DFT results

monoclinic Ca₅GeSe₆ (#12); r²SCAN+rVV10; conduction-band effective mass: 0.42 mₑ
tetragonal HfNb₂Ga₄ (#139); r2SCAN; average Bader volume of Hf: 16.2 Å³; average Bader volume of Nb: 15.7 Å³; average Bader volume of Ga: 17.7 Å³